Simulation summary

With RPBE on rescaled r2SCAN geometries, we obtain for chlorine in an interstitial position (Clᵢ) in titanium aluminum nitride (TiAlN₂) (space group I4₁/amd, tetragonal) (Cl takes a site of N and pushes that atom out, under 1 bar each of HCl and H2, if no compound forms) (remark: not checked against measurements; the small cell strains the interstitial, raising its energy) a log₁₀ ceq (dissolved Cl atoms per host atom, T = 100 °C) of -115.5, a log₁₀ ceq (dissolved Cl atoms per host atom, T = 400 °C) of -66.3 and a log₁₀ ceq (dissolved Cl atoms per host atom, T = 800 °C) of -43.4.

With r2SCAN, we obtain for chlorine in an interstitial position (Clᵢ) in niobium nitride (Nb₄N₃) (space group I4/mmm, tetragonal) (under 1 bar each of HCl and H2, if no compound forms) (remark: not checked against measurements) a log₁₀ ceq (dissolved Cl atoms per host atom, T = 100 °C) of -53.1, a log₁₀ ceq (dissolved Cl atoms per host atom, T = 400 °C) of -32.1 and a log₁₀ ceq (dissolved Cl atoms per host atom, T = 800 °C) of -22.3.